Calculated properties

rev-vdW-DF2 run on reaction Ir(CH2CHCHCH2)Cp(g) + 47/2 N2O(g) → Ir(s) + 9 CO2(g) + 47/2 N2(g) + 11/2 H2O(g) (remark: this method missed its lab check, putting depositions too far uphill) finished: reaction energy (electronic) = -57.05 eV, Gibbs free energy of reaction at 200 °C and 1 bar partial pressure of each gas = -67.71 eV, Gibbs free energy of reaction at 300 °C and 1 bar partial pressure of each gas = -69.73 eV, Gibbs free energy of reaction at 400 °C and 1 bar partial pressure of each gas = -71.79 eV
optB88-vdW//rev-vdW-DF2 run on reaction Ni(acac)2(g) + 2 SiH4(g) → NiSi2(s) + 3 C2H2(g) + 4 CO(g) + 8 H2(g), acac: acetylacetonate (remark: this method missed its lab check, putting depositions too far uphill) finished: reaction energy (electronic) = 11.92 eV, Gibbs free energy of reaction at 200 °C and 1 bar partial pressure of each gas = 2.41 eV, Gibbs free energy of reaction at 300 °C and 1 bar partial pressure of each gas = 0.74 eV, Gibbs free energy of reaction at 400 °C and 1 bar partial pressure of each gas = -0.94 eV
optB88-vdW//rev-vdW-DF2 run on reaction Rh(CH2CHCHCH2)Cp(g) + 19/2 O2(g) → Rh(s) + 9 CO2(g) + 9/2 H2(g) + H2O(g) (remark: this method missed its lab check, putting depositions too far uphill) finished: reaction energy (electronic) = -39.37 eV, Gibbs free energy of reaction at 200 °C and 1 bar partial pressure of each gas = -41.88 eV, Gibbs free energy of reaction at 300 °C and 1 bar partial pressure of each gas = -42.31 eV, Gibbs free energy of reaction at 400 °C and 1 bar partial pressure of each gas = -42.75 eV
r2SCAN+rVV10//rev-vdW-DF2 run on reaction Mo(N(CH3)2)4(g) + 2 SiH(CH3)3(g) → Mo(s) + 2 Si(CH3)3(N(CH3)2)(g) + 2 HN(CH3)2(g) (remark: this method missed its lab check, putting depositions too far uphill) finished: reaction energy (electronic) = -2.51 eV, Gibbs free energy of reaction at 200 °C and 1 bar partial pressure of each gas = -3.08 eV, Gibbs free energy of reaction at 300 °C and 1 bar partial pressure of each gas = -3.24 eV, Gibbs free energy of reaction at 400 °C and 1 bar partial pressure of each gas = -3.39 eV
r2SCAN+rVV10//rev-vdW-DF2 run on reaction Ru(EtCp)2(g) + 19 H2(g) → Ru(s) + 14 CH4(g) (remark: this method missed its lab check, putting depositions too far uphill) finished: reaction energy (electronic) = -15.85 eV, Gibbs free energy of reaction at 200 °C and 1 bar partial pressure of each gas = -10.57 eV, Gibbs free energy of reaction at 300 °C and 1 bar partial pressure of each gas = -10.04 eV, Gibbs free energy of reaction at 400 °C and 1 bar partial pressure of each gas = -9.45 eV
rev-vdW-DF2 run on the reaction Ti(CH3)Cl3(g) + 4 Si2Cl6(g) + 2 H2(g) → TiSi2(s) + 6 SiCl4(g) + CH4(g) + 3 HCl(g) (remark: this method missed its lab check, putting depositions too far uphill) finished: reaction energy (electronic) = 0.90 eV, Gibbs free energy of reaction at 200 °C and 1 bar partial pressure of each gas = -0.61 eV, Gibbs free energy of reaction at 300 °C and 1 bar partial pressure of each gas = -0.91 eV, Gibbs free energy of reaction at 400 °C and 1 bar partial pressure of each gas = -1.20 eV
optB88-vdW//rev-vdW-DF2 run on reaction MoH2Cp2(g) + 5 SiH2Cl2(g) → MoSi2(s) + 3 SiCl2(g) + 5 C2H2(g) + 4 H2(g) + 4 HCl(g) (remark: this method missed its lab check, putting depositions too far uphill) finished: reaction energy (electronic) = 16.47 eV, Gibbs free energy of reaction at 200 °C and 1 bar partial pressure of each gas = 8.69 eV, Gibbs free energy of reaction at 300 °C and 1 bar partial pressure of each gas = 7.24 eV, Gibbs free energy of reaction at 400 °C and 1 bar partial pressure of each gas = 5.77 eV
rev-vdW-DF2 run on reaction CoCp(CO)2(g) + 3 SiH2Cl2(g) → CoSi2(s) + SiCl2(g) + 5/2 C2H2(g) + 2 CO(g) + H2(g) + 4 HCl(g) (remark: this method missed its lab check, putting depositions too far uphill) finished: reaction energy (electronic) = 9.79 eV, Gibbs free energy of reaction at 200 °C and 1 bar partial pressure of each gas = 4.94 eV, Gibbs free energy of reaction at 300 °C and 1 bar partial pressure of each gas = 4.03 eV, Gibbs free energy of reaction at 400 °C and 1 bar partial pressure of each gas = 3.11 eV
optB88-vdW//rev-vdW-DF2 run on the reaction RhCp(CO)2(g) + 2 Al(C2H5)3(g) → RhAl(s) + AlCp(g) + 6 C2H4(g) + 2 CO(g) + 3 H2(g) (remark: this method missed its lab check, putting depositions too far uphill) finished: reaction energy (electronic) = 5.23 eV, Gibbs free energy of reaction at 200 °C and 1 bar partial pressure of each gas = -1.31 eV, Gibbs free energy of reaction at 300 °C and 1 bar partial pressure of each gas = -2.47 eV, Gibbs free energy of reaction at 400 °C and 1 bar partial pressure of each gas = -3.61 eV
optB88-vdW//rev-vdW-DF2 run on the reaction 3 [AlCl3]2(g) + 1/2 [ScI3]2(g) + 6 H2(g) → Al3Sc(s) + 3 AlCl2I(g) + 12 HCl(g) (remark: this method missed its lab check, putting depositions too far uphill) finished: reaction energy (electronic) = 17.33 eV, Gibbs free energy of reaction at 200 °C and 1 bar partial pressure of each gas = 13.11 eV, Gibbs free energy of reaction at 300 °C and 1 bar partial pressure of each gas = 12.26 eV, Gibbs free energy of reaction at 400 °C and 1 bar partial pressure of each gas = 11.43 eV
optB88-vdW//rev-vdW-DF2 run on reaction CoCp2(g) + AlI3(g) + 5 H2(g) → CoAl(s) + 2 CH3CHCH2(g) + 2 C2H4(g) + 3/2 I2(g) (remark: this method missed its lab check, putting depositions too far uphill) finished: reaction energy (electronic) = -0.47 eV, Gibbs free energy of reaction at 200 °C and 1 bar partial pressure of each gas = 0.72 eV, Gibbs free energy of reaction at 300 °C and 1 bar partial pressure of each gas = 0.79 eV, Gibbs free energy of reaction at 400 °C and 1 bar partial pressure of each gas = 0.89 eV
optB88-vdW//rev-vdW-DF2 run on gas-to-solid reaction forming one WSi2(s) from W(C6H6)2(g) and 2 SiH3N(CH3)2(g), with 2 CH3NCH2(g), 6 C2H2(g) and 4 H2(g) as by-products (remark: this method missed its lab check, putting depositions too far uphill) finished: reaction energy (electronic) = 13.41 eV, Gibbs free energy of reaction at 200 °C and 1 bar partial pressure of each gas = 5.93 eV, Gibbs free energy of reaction at 300 °C and 1 bar partial pressure of each gas = 4.58 eV, Gibbs free energy of reaction at 400 °C and 1 bar partial pressure of each gas = 3.21 eV